Ir2NiSi6 (P-3m1); r2SCAN; density of states within about 0.2 eV of the Fermi level 0.222 states/eV per atom
PdFeOTe (P4/nmm); optB88-vdW+U; density of states within about 0.2 eV of the Fermi level 0.431 states/eV per atom; spin polarisation near the Fermi level -2.79 %; largest spin moment on one atom 3.843 μB
Cu3AsO2Se2 (C2); r2SCAN; density of states within about 0.2 eV of the Fermi level 0.599 states/eV per atom
HfTaTi2N4 (Pmmm); r2SCAN+D3(BJ)-ATM; density of states within about 0.2 eV of the Fermi level 0.398 states/eV per atom
SrAgZnSi2 (I-4m2); OFR2; density of states within about 0.2 eV of the Fermi level 0.230 states/eV per atom
Cu5InTe (P4/mmm); vdW-DF-C09; density of states within about 0.2 eV of the Fermi level 0.291 states/eV per atom
Ni2AuAg (Fm-3m); HSE06; density of states within about 0.2 eV of the Fermi level 0.780 states/eV per atom; spin polarisation near the Fermi level -69.31 %; largest spin moment on one atom 0.874 μB
HfZn3 (P4/mmm); vdW-DF3-opt2; density of states within about 0.2 eV of the Fermi level 0.428 states/eV per atom
KNi2Se2 (I4/mmm); HSE06 (remark: doubtful: it relaxed to a cell whose proportions differ from the given one's by over 8%); density of states within about 0.2 eV of the Fermi level 0.632 states/eV per atom
Au3BiS4 (I-42m); r2SCAN+SOC; density of states within about 0.2 eV of the Fermi level 0.609 states/eV per atom
Ti2V3C4 (C2/m); SOGGA; density of states within about 0.2 eV of the Fermi level 0.411 states/eV per atom
TiNbP2 (P-3m1), constrained to the TiWP2 lattice; r2SCAN; density of states within about 0.2 eV of the Fermi level 0.634 states/eV per atom; mean Fermi velocity 3.357 10⁵ m/s; Drude plasma energy (mean over directions) 4.083 eV; Drude plasma energy (in the basal plane) 4.149 eV; Drude plasma energy (along c) 3.946 eV; resistivity times mean free path, ρλ (in the basal plane) 12.84 10⁻¹⁶ Ω m²